DFT results

compound	symmetry	system	theory	remark	formation energy [eV]
YAlO3	R-3c, No. 167	neutral Al vacancy, 40-atom cell, from the pure elements	PBEsol	-	12.4
Sr2ZnIn2	C2/m, No. 12	neutral Zn vacancy, 30-atom cell, from the pure elements	PBEsol	-	1.1
Ca2OsInO6	P21/c	neutral O vacancy (next to 1 Os), 40-atom cell, from the pure elements	SevenNet-l3i5+D3(BJ) (machine-learned potential)	not the ground state	4.0
Cs2PdH4	P4_2/mnm, No. 136	neutral H vacancy (site 2 of 2), 28-atom cell, from the pure elements	PBEsol	-	1.3
HfPt2O6	P-31m, No. 162	neutral Hf self-interstitial, 27-atom cell, from the pure elements	PBEsol	-	-2.5
PuPb2	I4_1/amd, No. 141	neutral Pu self-interstitial, 24-atom cell, Pb-rich	PBEsol	doubtful: the cell, or its vacuum, may be too small for this result	2.5
Ag7Al	C2/m, No. 12	neutral Al-on-Ag antisite defect (next to 12 Ag), 32-atom cell, Ag-rich	r²SCAN	doubtful	-0.1
WMnPd14	P4/mmm, No. 123	neutral Pd vacancy (site 4 of 5), 32-atom cell, from the pure elements	PBEsol	-	1.6
Pd5Cu4	I4/mmm	neutral O interstitial, 27-atom cell, Cu-rich	BLYP	doubtful: it includes the strain energy of another functional's geometry	0.8
HgZnSSe	Pm, No. 6	neutral S-on-Se antisite defect (next to 3 Hg and 1 Zn), 32-atom cell, from the pure elements	vdW-DF-C09	doubtful: it includes the strain energy of another functional's geometry	-0.6
InSiTe3	-	neutral In vacancy in a sheet, 30-atom cell, from the pure elements	PET-OMat-S (machine-learned potential)	-	2.8
Ba2SeTe	P4/mmm, No. 123	neutral Ba vacancy (next to 4 Se and 2 Te), 32-atom cell, from the pure elements	optB86b-vdW	doubtful: it includes the strain energy of another functional's geometry	6.6
BaCu2Si	Pmmn, No. 59	neutral Si self-interstitial, 32-atom cell, from the pure elements	HSE06	doubtful: it includes the strain energy of another functional's geometry	1.4
Mo10Si5P	C2, No. 5	neutral Mo-on-Si antisite defect (next to 10 Mo), 32-atom cell, from the pure elements	HSE06	doubtful: it includes the strain energy of another functional's geometry	1.8
RuCo3Si8	Fmmm, No. 69	neutral Ru-on-Si antisite defect, 24-atom cell, from the pure elements	HSE06	doubtful: it includes the strain energy of another functional's geometry	0.7
WGeAs	C2/m, No. 12	neutral Ge self-interstitial, 36-atom cell, from the pure elements	LDA	doubtful: it includes the strain energy of another functional's geometry	3.5